Simulation summary

Task: estimate the HISS result for a germanium vacancy (V_Ge) near the interface of SiO2 with (001)-oriented Si0.75Ge0.25 biaxially strained to match silicon (z = 0.5 Å into Si0.75Ge0.25, with z = 0 at interface 1, site surrounded by 1 Ge and 3 Si nearest neighbours) (remark: one site in one model; one charge is only metastable; includes a wider rearrangement of the stack; a lower state of another sort isn't counted; the same calculation in HSE06 missed its lab check).
Answer: trap energy E_T − E_V for the 0/-2 transition, with respect to the Si0.75Ge0.25 valence band 1.90 eV and trap energy E_T − E_V for the -1/-2 transition, with respect to the Si0.75Ge0.25 valence band 1.91 eV